MnNi$_5$Sb (space group No. 123) by BEEF-vdW -> DOS near E$_F$ (about ±0.4 eV) 0.895 states/eV per atom, spin polarization near the Fermi level 19.28 %, largest local spin magnetic moment μ$_{spin}$ 3.330 μB
Ti$_2$VC (space group No. 194), (11$\bar{2}$0) surface plane, 4.4 Å film by AM05 -> WF 2.99 eV
Ag$_2$HgSiSe$_4$ (space group No. 121), (100) surface plane, 8.8 Å film by HSE06 -> VBM depth below vacuum 6.10 eV
Sc2Rh5B2Ge (space group P4/mbm), Ta substituting for Sc, 1 in 8 by HSE06 (remark: doubtful) -> substitutional energy 2.03 eV
NbMo15 (space group Pm-3m), neutral Mo vacancy (site 3 of 4), 32-atom cell, Mo-rich by PBEsol -> E$_f$ 3.39 eV
InHS (space group No. 2), neutral H vacancy defect, 24-atom cell by PBEsol+D3 -> net spin magnetization integrated over the cell 1 μB, largest local spin magnetic moment μ$_{spin}$ 0.916 μB
HfAuZn$_4$ (space group No. 191) by PBEsol -> lowest optical phonon frequency at Γ (imaginary shown as negative) 67.99 cm⁻¹
Hf3Zr2V3N8 (space group R3m) by LDA (remark: doubtful: it includes the strain energy of another functional's geometry) -> formation enthalpy -2.07 eV atom⁻¹
ilmenite CdSnO$_3$, Nb-on-Sn substitution, 1 in 8 by HSE06 -> calculated largest E$_g$ near the Fermi energy 2.756 eV, calculated occupied-unoccupied gap 0.000 eV; vs measured: undoped CdSnO3 (ilmenite, R-3): band gap 3.07 eV
Mo2TiWS8 (space group No. 25) by PBEsol+DMFT -> maximum dynamically screened moment of a d shell in the paramagnetic state 0.200 μB, largest instantaneous d-shell moment m$_{inst}$ 1.745 μB
SnSi5C2Ge4 (space group P3m1), neutral Ge vacancy (site 3 of 4), 36-atom cell, from the pure elements by PBEsol -> E$_f$ 1.66 eV
YZr2Zn9 (space group C2/m) by r2SCAN -> DOS near E$_F$ (about ±0.4 eV) 0.627 states/eV per atom